Calculated properties

Si$_{0.5}$Ge$_{0.5}$(100) with OH on the Si atom and H on the Ge atom of every dimer, alternating sides along the row, band of the Ge-H stretch of GeH bonded to three Si (one mode per cell) at the reacting site before the step O-H* + MoO2Cl2 → O-MoO2Cl* + HCl, 1.2 nm² supercell by PBEsol (remark: one random arrangement of the alloy) → harm. freq. 1985 cm-1
TiSi$_{2}$(001) (Strukturbericht C54, clean surface), surface Ti atom (bonded to 8 Si, and to Si of the adsorbate; level with the adsorbate-free surface's top heavy atom; one of 2 alike) beside reacted SiCl2 (split into Si (on Si and Ti) and 2 × Cl (on Ti)), adsorption density 0.64 nm⁻² by RPBE ΔSCF on r2SCAN+rVV10 geometries (remark: its lab check passed, but had no case like this; the thin slab distorts; the surface is metastable, as it has a lower form; other products may be lower) → E$_{B}$(Ti 2p3/2) − E$_{B}$(substrate Ti 2p3/2) 0.50 eV